DFT results

r2SCAN meta-GGA predicts that the sodium lithium bromide Na$_2$LiBr$_3$ (space group Immm, #71) has a band gap E$_g$ neglecting spin-orbit coupling (r2SCAN) of 5.22 eV. r2SCAN meta-GGA gives the titanium indium antimonide Ti$_{10}$In$_3$Sb$_3$ (space group P-62m, #189) a hyperbolic bandwidth of 0.00 eV and a mean imaginary part of the interband dielectric function from 800 to 2500 nm of 35. r2SCAN meta-GGA gives CaZn$_4$Al$_2$ intermetallic (space group I4/mmm, #139) a L* (CIELAB colour) of 89, a CIELAB a* of 0.00, a CIELAB b* (+ yellow, − blue) of -1 and a C* of 1. r2SCAN meta-GGA gives the vanadium boride V$_2$B (space group Fddd, #70) a V$_{zz}$ at the B nucleus of 1.26 ×10²¹ V/m², an EFG asymmetry parameter η at the B site of 0.04, a modulus of the boron nuclear quadrupole coupling e²Qq/h of 1.24 MHz and a maximum boron nuclear quadrupole resonance (NQR) frequency of 0.619 MHz. r2SCAN+U+rVV10 gives the sodium titanium iodide NaTiI$_4$ (space group P2/m, #10) a magnetic moment of 0.2 Bohr magnetons per atom. r2SCAN+rVV10 gives Ag3RuBr7 (space group Cm) a ΔE$_f$ of -0.3 eV per atom. r2SCAN meta-GGA predicts that CmO(OH) (space group P2$_1$/m, #11) has an a-axis hole mass m$_h$,a of 3.4 m_e, a b-axis hole effective mass of 22 m_e and a hole effective mass m$_h$* normal to the (001) plane of 23 m_e. r2SCAN meta-GGA gives Mg$_2$Pd$_2$Ga intermetallic (space group C2/c, #15) a hyperbolic bandwidth of 0.00 eV and a mean imaginary part of the interband dielectric function from 800 to 2500 nm of 45.